Compound & Symmetry & System & Method & Result \\
\hline
Ba3WO6 & R-3 & +0.8% biaxial strain in the (0001) plane & PBE0@PBE & theoretical VBM–CBM gap 5.41 eV \\
MgSiP$_{2}$O$_{8}$ & Amm2, no. 38 & - & DFT (r2SCAN) & ΔH$_{f}$ -2.53 eV per atom \\